Calculated properties

| Formula | Space group | System | Functional | Remark | Result |
|---|---|---|---|---|---|
| ZrNbN | P4/nmm | - | vdW-DF3-opt1 | doubtful: it includes the strain energy of another functional's geometry | heat of formation -1.31 eV atom⁻¹ |
| monoclinic GaAl2PSb2 | No. 8 | Te_{P} defect, 1 in 6 | HSE06 hybrid DFT | doubtful: it includes the strain energy of another functional's geometry | energy of substitution 1.26 eV |
| NiCu3Ru5 | Imm2 | - | PBEsol+DMFT | - | largest long-lived d-shell local moment in the paramagnetic state 0.200 Bohr magnetons; largest instantaneous d-shell magnetic moment 1.591 Bohr magnetons; QP mass enhancement 1.305 |
| trigonal MoZnInF6 | No. 149 | neutral Cu_{i} defect, 27-atom cell | DFT (PBEsol) | - | total magnetization of the cell 10 Bohr magnetons; highest spin magnetic moment among all atomic sites 1.919 Bohr magnetons |
| trigonal Si2GeSn | No. 156 | Bi_{Sn} defect (next to 3 Ge and 1 Si), 1 in 12 | r2SCAN meta-GGA | - | calculated occupied-unoccupied gap 0.000 eV |
| tetragonal Cd2HgS2Se | No. 119 | Br_{S} defect, 1 in 10 | r2SCAN meta-GGA | - | lattice parameter a 4.279 Å; cell length c 18.09 Å; average of the 4 shortest interatomic distances from the doping site 2.975 Å; relative variation of the volume per atom 3.009 % |
| In3SeF7 | - | O_{F} defect (site 1 of 3) in a sheet, 1 in 21 | HISS | - | calculated maximum bandgap in the neighbourhood of the Fermi energy 4.194 eV; calculated occupied-unoccupied gap 0.106 eV; total magnetization of the cell 1 Bohr magnetons; highest spin magnetic moment among all atomic sites 0.331 Bohr magnetons |
| tetragonal Sr2Pd4P3 | No. 119 | Cl_{P} defect (4-fold site), 1 in 15 | DFT (PBEsol) | - | density of states within about 0.4 eV of the Fermi energy 0.403 states/eV per atom |